With GGA-PBEsol, we obtain for a Sn substitutional on Ti in Hf2ZrTiN4 in #10 (1 in 4) a DOS within ~0.4 eV of E_F of 0.366 states/eV per atom.